Computed values

At the HSE06 (relaxed in HSE06) level, absorbed moisture (a single H2O, molecular or as two -OH groups) in amorphous indium-gallium-zinc oxide with a metal atom ratio of 3:1:1 (at a site beside a void where it rests at charge 0 as two hydroxyls, with O bonded to In at 2.20 Å, In at 2.21 Å, In at 2.42 Å, and O bonded to Ga at 1.88 Å, In at 2.16 Å) (remark: a learned potential made the glass; not checked against measurements, and a related check on crystals missed; one site in one model) shows an energy as two hydroxyls less that as the whole molecule of -0.94 eV.
At the B2GP-PLYP-D3(BJ)//ωB97X-D3(BJ) level, the gas-phase dissociative ionization e⁻ + Hacac → acac⁺ (rearranged) + H + 2 e⁻ (parent molecule: acetylacetone (enol), acac: the neutral radical of the acetylacetonato ligand) (remark: this method's mean absolute error is over its lab check's limit) shows a thermochemical threshold energy at 0 K of 12.37 eV.
According to rev-vdW-DF2, dissociation of adsorbed cyclo[C(CH₂CH₃)CH₂CH₂CH₂CH] into cyclo[C(CH₂CH₃)CH₂CH₂CHCH]* and H* on Al/Ir-terminated IrAl(110) (remark: this method missed its lab check) has an activation barrier from the adsorbed reactant of 0.74 eV and an energy of the transition state relative to the gas-phase reactant of -0.50 eV.
According to DD-PBE0, interstitial O in amorphous InGaZnO4 of low density (5.24 g/cm³) (at a site where it rests at charge 0 as a peroxide ion, with O bonded to Zn at 1.96 Å, Zn at 2.10 Å, In at 2.23 Å, and O bonded to Zn at 2.01 Å, In at 2.32 Å) (remark: a learned potential made the glass; not checked against measurements, and a related check on crystals missed; a single hole may be bound too weakly; one site in one model) has an effective correlation energy U of -0.62 eV.
According to rev-vdW-DF2, incoming H atom adsorbed on Mo(321) with 7.8 H per nm² already on the surface (1.67 nm² surface supercell) (remark: this method missed its lab check on clean surfaces; the clean surface's cell may differ in width) has a change in adsorption energy from the clean surface (positive if weaker) of 0.07 eV.
At the B3LYP-D4/C-PCM level, the aqueous cleavage of the Hf-O bond of Hf(OH)3-OZr(OH)3 (a cluster model of doped or mixed HfO2) by F⁻ (3 further explicit waters, etchant at 1 mol/L, a path on which the metal first binds the new group) (remark: this method missed its lab check; the metal has fewer neighbors than in many solids, so may react far more easily than its film; the metal may hold too few waters; ωB97M-V's barriers on metals are below measured ones; forms with a further bridge, which can be much lower, were left out) shows a Gibbs energy rise at 25 °C (between the two points that set ωB97M-V's barrier) of 49.4 kJ/mol.
According to scalar-relativistic Hartree-Fock, a pair of neutral Br and I atoms in vacuum (lowest-energy electronic solution found, vs. two non-interacting atoms) (remark: not checked against measurements) has an interaction energy (1.3 Å apart) of 73.23 eV, an interaction energy (1.4 Å apart) of 49.74 eV, an interaction energy (1.5 Å apart) of 33.29 eV, an interaction energy (1.6 Å apart) of 21.84 eV, an interaction energy (1.8 Å apart) of 8.543 eV and an interaction energy (2 Å apart) of 2.518 eV.
At the HSE06-D3//r2SCAN+rVV10 level, adsorbed SF₆ on clean InP(110) (coverage 0.68 per nm², reacted: split into SF3 (unbound), 2 × F (on In) and F (on P), 3 S-F bonds opened) (remark: the same calculation in r2SCAN+rVV10 missed its lab check; other products may be lower) shows a reactive adsorption energy from the gas (negative if exothermic) of -2.42 eV.